DFT results

gas-phase reaction Hf(N(CH3)2)3Cp + Si(OH)(NH2)3 → Hf(OSi(NH2)3)(N(CH3)2)2Cp + HN(CH3)2, second reactant: a molecular model of a silanol on nitride; surface modeled: silicon nitride | PBE0-D3(BJ)//ωB97X-D3(BJ) (remark: not checked against measurements) | ΔH of reaction at 298 K: -91.1 kJ/mol